[transition-state theory on optB88-vdW//r2SCAN+rVV10] amorphous HfO2 with 6.7×10¹⁴ OH/cm², reaction [C2H4S2]H* + HfCl4 → [C2H4S2]HfCl3* + HCl at a full inhibitor layer of 1,2-ethanedithiol (bound by ethanedithiol + OH* → C2H5S2* + H2O; 3.3 per nm²), less one molecule per cell,, cell footprint 1.19 nm², gas pressure set to 10 Pa (remark: not checked against measurements; one patch of a glass that a learned potential made; with estimated vibrations): log10(r_net / s⁻¹) per site at 150 °C, competing reactions neglected = -0.4, log10(r_net / s⁻¹) per site at 250 °C, competing reactions neglected = 1.6, log10(r_net / s⁻¹) per site at 350 °C, competing reactions neglected = 1.4
[transition-state theory on r2SCAN+rVV10] bare Ru(0001), reaction [C8H17S]* + Ru(EtCp)2 → EtCp* + [C8H17S]Ru(EtCp) (Ru(EtCp)2 = bis(ethylcyclopentadienyl)ruthenium) at a full inhibitor layer of 1-octanethiol (bound by OctSH → C8H17S* + ½ H2; 5.7 per nm²), less one molecule per cell,, 1.57 nm² cell, gas at 10 Pa (remark: not checked against measurements; a higher saddle may lie on the way; an inhibitor lifts off the surface, over an unknown barrier; from a constrained structure, not a true saddle; includes a rearrangement of the surface; the reference layer relaxed to a lower form; the top may be a constrained point on the way into the layer; with estimated vibrations): log10(r_net / s⁻¹) per site at 150 °C, competing reactions neglected = -32.1, log10(r_net / s⁻¹) per site at 250 °C, competing reactions neglected = -26.3, log10(r_net / s⁻¹) per site at 350 °C, competing reactions neglected = -22.3
[transition-state theory on rev-vdW-DF2//r2SCAN+rVV10] amorphous WO3 with 4.1 OH per nm² (a model of tungsten's native oxide), carrying the product of O-H* + RuCp2 → O-Ru(C5H5)* + CpH, reaction Ru(C5H5)* + H2 → RuH(C5H5)* + H* (with that H on an atom that held the fragment), cell footprint 1.46 nm², gas pressure set to 10 Pa (remark: not checked against measurements; one patch of a glass that a learned potential made; the path was followed in a higher electronic state; the precursor's own reaction is doubtful): log10 of the surface reaction rate constant relative to the adsorbed state, k in s⁻¹, T = 250 °C = -0.8
[transition-state theory on ωB97M-V//r2SCAN+rVV10 (no better than guessing on published processes)] Si0.5Ge0.5(100), with OH on each dimer's Si and H on its Ge, on alternate sides of the row versus amorphous HfO2 with 6.7 OH per nm², initial uptake of tetrakis(dimethylamido)hafnium with no inhibitor, under 10 Pa of precursor (remark: r2SCAN+rVV10 missed its lab check on sticking probabilities; first steps on ideal surfaces, not a film's selectivity; one patch of a glass that a learned potential made; this approach missed its lab check on selectivity; uptake on hydroxylated SiGe may be too high): lg of the hydroxylated SiGe/HfO2 uptake rate ratio at 150 °C = 0.0, lg of the hydroxylated SiGe/HfO2 uptake rate ratio at 250 °C = 0.0, lg of the hydroxylated SiGe/HfO2 uptake rate ratio at 350 °C = 0.0
[transition-state theory on r2SCAN+rVV10] bare c-TaN(100) (distorted), reaction Hf(NMe2)4 → C8H23HfN4* + H* (by C-H scission, on the surface's metal atoms; Hf(NMe2)4 = tetrakis(dimethylamido)hafnium) at a full inhibitor layer of (dimethylamino)trimethylsilane (bound by SiMe3(NMe2) → SiC5H14N* + ½ H2; 1.9 per nm²), less one molecule per cell,, cell footprint 1.54 nm², gas pressure set to 10 Pa (remark: not checked against measurements; assumes that the H is carried off; no path to this product was searched; the ideal slab's distortion is peculiar to this cell; with estimated vibrations): log10(r_net / s⁻¹) per site at 150 °C, competing reactions neglected = -2.7, log10(r_net / s⁻¹) per site at 250 °C, competing reactions neglected = -3.8, log10(r_net / s⁻¹) per site at 350 °C, competing reactions neglected = -4.6
[transition-state theory on ωB97M-V//r2SCAN+rVV10] amorphous Al2O3 with 7.2×10¹⁴ OH/cm², reaction O-[C4H12NSi]* + Mo(NtBu)2(NMe2)2 → O-Mo(NtBu)2(NMe2)* + [C4H12NSi]NMe2 (Mo(NtBu)2(NMe2)2 = bis(tert-butylimido)bis(dimethylamido)molybdenum) at a full inhibitor layer of bis(dimethylamino)dimethylsilane (bound by SiMe2(NMe2)2 + H* → SiC4H12N* + C2H7N; 1.8 per nm²), less one molecule per cell,, cell footprint 1.11 nm², gas pressure set to 10 Pa (remark: not checked against measurements; an unconfirmed saddle; crowded by its periodic images; one patch of a glass that a learned potential made; other bonds change too; the slab has a lower form; with estimated vibrations): log10 of the surface reaction rate constant relative to the adsorbed state, k in s⁻¹, T = 250 °C = -4.7
[HSE06-D3(BJ)//r2SCAN+rVV10] dried amorphous SiO2 with 1.4 × 10¹⁴ free OH/cm² and strained, exposed surface Si, reaction Ru(tmm)(CO)3 → Ru(tmm)(CO)2* + CO (Ru(tmm)(CO)3 = tricarbonyl(trimethylenemethane)ruthenium) at a full inhibitor layer of butanethiol (bound by BuSH → C4H9S* + H*; 0.7 per nm²), surface cell area 1.45 nm² (remark: not checked against measurements; one patch of a glass that a learned potential made; the slab has a lower form): E(adsorbed products) − E(separated reactants) = 0.74 eV, ΔE_rxn (separated reactants → separated products) = 0.98 eV
[transition-state theory on optB88-vdW//r2SCAN+rVV10] bare Co(0001), reaction [C6H5N]H* + CoCp(CO)2 → [C6H5N]Co(CO)2* + CpH (CoCp(CO)2 = dicarbonyl(cyclopentadienyl)cobalt) at a full inhibitor layer of aniline (bound by aniline → C6H6N* + ½ H2; 2.0 per nm²), less one molecule per cell,, 1.47 nm² cell, gas at 10 Pa (remark: not checked against measurements; a structure isn't fully relaxed; other bonds change too; the product can fall back, so it assumes a further step that takes 1 s; with estimated vibrations): log10(r_net / s⁻¹) per site at 150 °C, competing reactions neglected = -3.2, log10(r_net / s⁻¹) per site at 250 °C, competing reactions neglected = -0.3, log10(r_net / s⁻¹) per site at 350 °C, competing reactions neglected = 2.5
[transition-state theory on rev-vdW-DF2//r2SCAN+rVV10] 2×1-reconstructed Ge(100) with both atoms of each dimer terminated by one H apiece, reaction PCl3 → PCl2* + Cl*, cell footprint 1.28 nm², gas pressure set to 10 Pa (remark: this method missed its lab check on sticking probabilities; a structure isn't fully relaxed; an approximate top, which may be no true saddle; other bonds change too; the product can fall back, so it assumes a further step that takes 1 s; the saddle may be that of another motion): log10(r_net / s⁻¹) per site at 150 °C, competing reactions neglected = -12.2, log10(r_net / s⁻¹) per site at 250 °C, competing reactions neglected = -10.1, log10(r_net / s⁻¹) per site at 350 °C, competing reactions neglected = -10.2, log10(r_net / s⁻¹) per site at 450 °C, competing reactions neglected = -10.4
[optB88-vdW//r2SCAN+rVV10] bare Cu(100), reaction Ru(tmm)(CO)3 → Ru(tmm)(CO)2* + CO* (Ru(tmm)(CO)3 = tricarbonyl(trimethylenemethane)ruthenium) at a full inhibitor layer of aniline (bound by aniline → C6H6N* + ½ H2; 3.9 per nm²), 1.01 nm² cell (remark: not checked against measurements; a surface atom is drawn up, over an unknown barrier): E(adsorbed products) − E(separated reactants) = 1.55 eV
[rev-vdW-DF2//r2SCAN+rVV10] pristine TiN(100), reaction RuO4 → RuO3* + O* at a full inhibitor layer of methanethiol (bound by MeSH → CH3S* + ½ H2; 6.2 per nm²), surface cell area 1.78 nm² (remark: not checked against measurements; includes a rearrangement of the surface): E(adsorbed products) − E(separated reactants) = -4.08 eV
[r2SCAN+rVV10] Cu2O(100) with 5.6 bridging OH per nm² (a model of copper's native oxide), carrying the product of Ru(cymene)(chd) → C16H21Ru* + H* (by C-H scission, and then H2O leaves to the gas, taking the surface's OH with it), H2 adsorbed, surface cell area 1.43 nm² (remark: the precursor's own reaction is doubtful): adsorption-induced dipole moment per cell, positive if its positive end points away from the surface = 0.01 e Å, zero-point vibrational energy correction to E_ads = 0.07 eV, harmonic-limit adsorption entropy at 250 °C, 1 bar = -87 J/(mol K)
[r2SCAN+rVV10] hydroxylated monoclinic ZrO2(-111), with 4.5 bridging OH per nm², carrying the product of O-H* + MoO2(acac)2 → O-MoO2(acac)* + Hacac, H2 adsorbed, surface cell area 1.33 nm²: shortest distance from the molecule's H to the surface's Zr = 2.57 Å, adsorbate net charge from Bader analysis = 0.01 e
[transition-state theory on rev-vdW-DF2//r2SCAN+rVV10] bare (111) face of platinum, reaction C2H5O* + H2O → EtOH + OH* at a full inhibitor layer of ethanol (bound by EtOH → C2H5O* + ½ H2; 4.2 per nm²), cell footprint 1.67 nm², gas pressure set to 10 Pa (remark: r2SCAN+rVV10 missed its lab check on layers' densities and losses; other bonds change too; the loss may only thin the layer): log10(r_net / s⁻¹) per site at 150 °C, competing reactions neglected = -6.9, log10(r_net / s⁻¹) per site at 250 °C, competing reactions neglected = -5.3, log10(r_net / s⁻¹) per site at 350 °C, competing reactions neglected = -4.2, log10(r_net / s⁻¹) per site at 450 °C, competing reactions neglected = -3.3
[transition-state theory on r2SCAN+rVV10 (no better than guessing on published processes)] bare TiN(100) versus amorphous Si3N4 with 4.3 NH2 and 4.3 NH per nm², initial uptake of bis(1-dimethylamino-2-propoxo)copper with no inhibitor, precursor at 10 Pa (remark: this method missed its lab check on sticking probabilities; first steps on ideal surfaces, not a film's selectivity; one patch of a glass that a learned potential made; the slab has a lower form; this approach missed its lab check on selectivity; uptake on TiN(100) may be too high): log₁₀ of the uptake-rate ratio of TiN(100) to Si3N4 at 250 °C = 2.2, log₁₀ of the uptake-rate ratio of TiN(100) to Si3N4 at 350 °C = 2.6
[transition-state theory on ωB97M-V//r2SCAN+rVV10] amorphous Si3N4 with 4.3 NH2 and 4.3 NH per nm², reaction Mo(CO)6 → MoC6O6(NH2)* (in which the surface's Si-N bond parts, with what it took from the surface in brackets) at a full inhibitor layer of octylphosphonic acid (bound by OctPO3H2 + NH2* → PC8H18O3* + NH3; 4.3 per nm²), 1.16 nm² cell, gas at 10 Pa (remark: not checked against measurements; from a constrained structure, not a true saddle; its edge-sharing tetrahedra may be unusually reactive; one patch of a glass that a learned potential made; other bonds change too; the slab has a lower form; with estimated vibrations): log10 of the surface reaction rate constant relative to the adsorbed state, k in s⁻¹, T = 250 °C = -67.9